Simulation summary

adsorbate-free Mo (110) facet, C atom (bonded to 2 O and C, and to Mo of the surface) of intact adsorbed EtCOOH, coverage 0.89 × 10¹⁴ cm⁻² | PBEsol ΔSCF on r2SCAN+rVV10 geometries (remark: not checked against measurements) | C 1s XPS chemical shift from C bound to 2 O and one C in gas-phase CH3CH2COOH, with the work function of the surface before adsorption added -3.49 eV